Crystal; Symmetry; Functional; Remark; Result
AgKTe; P4/nmm, tetragonal; r2SCAN+rVV10; -; "density 5.11 g/cm³; energy above competing phases 15 meV/atom; cohesive energy 2.93 eV/atom"
CrB-type PdZr(010) surface; -; r2SCAN meta-GGA; -; surface energy 1.6 J/m2
AcPrN2; Cmmm, orthorhombic; r2SCAN meta-GGA; 4f levels left out; calculated band gap 0.4 eV
Rh2MnNiO6; R3, rhombohedral; r2SCAN+U; -; energy of formation -1.3 eV/atom
Lu2SnTe4; C2/m; r2SCAN+rVV10; -; energy of formation -1.1 eV/atom
LuHO; P4/nmm, tetragonal; HSE06 hybrid DFT; -; calculated band gap 2.7 eV
Al8Mn4Li; I4/mmm, tetragonal; r2SCAN meta-GGA; -; "density 3.67 g/cm³; energy above competing phases 61 meV/atom; cohesive energy 3.53 eV/atom; states at Fermi level 0.50 per eV per atom"
CrTiN2; Pmm2; DFT (PBE); -; volume 9 Å³/atom